Calculated properties

- Ba2CuGe2O7 (P-421m): DFT-r2SCAN net magnetic moment μ 0.08 μ_B/atom
- cubic Cu₄AgU (F4̄3m, no. 216): DFT-HSE06 (remark: not the ground state) net magnetic moment μ 0.39 μ_B/atom